When Ga3AlPAs3 (space group Pmm2) (+1.5% biaxial strain in the (001) plane) is calculated with mBEEF (remark: doubtful: the cell may not be fully relaxed), the strain energy per atom is 5.514 meV atom⁻¹ and the average of the two in-plane principal stresses (tension taken as positive) is 2.605 GPa.

We ran GGA-PBEsol on tetragonal InZrY2O (space group No. 123) and found that its V/N is 19.9 Å3/atom.

We ran DD-RSH-CAM on Si<sub>2</sub>GeS<sub>6</sub> (space group Fdd2) and found that its calculated band gap E<sub>g</sub> is 4.78 eV.

We ran GGA-PBEsol on monoclinic TaZrGe2Si2 (space group No. 12) and found that its mean density of states in a window of roughly ±0.2 eV centred on E<sub>F</sub> is 0.507 states/eV per atom, its Voigt–Reuss–Hill shear modulus is 89.48 GPa, its Hill-averaged Young's modulus is 220.4 GPa, its Drude ħω_p (rms average over x, y and z) is 5.124 eV, its ⟨ρλ⟩ (orientational average) is 11.79 10⁻¹⁶ Ω m² and its Poisson's ratio (Hill) is 0.232.